Calculated properties

| compound | symmetry | system | method | result |
|---|---|---|---|---|
| B1 lead sulfide | - | Sb substituting for Pb (Sb_Pb) | DFT-HSE06 | Sb–S nearest-neighbour bond length for charge +1 2.51 Å; Sb displacement from the ideal lattice site, charge state +1 0.27 Å |
| Ge₄SeS₃ | P1̄, No. 2 | Sb substituting for Ge (Sb_Ge), ordered alloy, Wyckoff position 2i, coordinated by 3 S at an average distance of 2.44 Å | DD-RSH-CAM | Sb–S nearest-neighbour bond length for charge +1 2.49 Å; Sb displacement from the ideal lattice site, charge state +1 0.04 Å; Sb–S nearest-neighbour bond length for charge -1 2.55 Å; Sb displacement from the ideal lattice site, charge state -1 0.72 Å |